Q: What does HSE06 hybrid DFT give for Nb on Hf's site next to interstitial F in monoclinic HfO2 (P21/c) (in its lowest form at each charge) (remark: the supercell may bias an open shell's anisotropy; not checked against measurements)?
A: The lowest principal value of the elastic dipole (positive if it expands the crystal) (charge -1, Fermi level at the valence band top) is -0.6 eV, the middle principal value of the elastic dipole (positive if it expands the crystal) (charge -1, Fermi level at the valence band top) is 1.5 eV and the highest principal value of the elastic dipole (positive if it expands the crystal) (charge -1, Fermi level at the valence band top) is 3.3 eV.